First-principles data

formula; method; spin moment of Sc [μB]; spin moment of Ni [μB]
MgCu2-type Ni2Sc; revTPSS; 0.00; 0.00